[vdW-DF3-opt1] (010)-oriented InGa4NAs4 surface (Cm), 7.8 Å film: electron affinity = 4.21 eV
[r2SCAN+D4] In3Ga3SeTe5 (Cm), freestanding sheet, 1 layer (remark: doubtful): electron affinity = 3.60 eV
[r2SCAN+D3(BJ)] CuB2C8N8 (C2/m), freestanding sheet, 1 layer: electron affinity = 7.40 eV
[r2SCAN+D3(BJ)-ATM] ordered Hf0.5Zr0.5S2, freestanding sheet: electron affinity = 5.16 eV
[LAK] InAlPSb (P3m1), (11-20) surface, 4.2 Å film: electron affinity = 3.53 eV
[LAK] (010)-oriented RuSeTe surface (P21/c), 12.3 Å film: electron affinity = 4.40 eV
[DFT (r2SCAN)] (110)-oriented ferroelectric orthorhombic HfO2 surface, 7.2 Å film: electron affinity = 1.62 eV [experimental value: HfO2 (phase not stated): electron affinity 2.7 eV]
[HSEsol] SnGe3S2Se2 (R3m), (11-20) surface, 7.8 Å film: electron affinity = 3.92 eV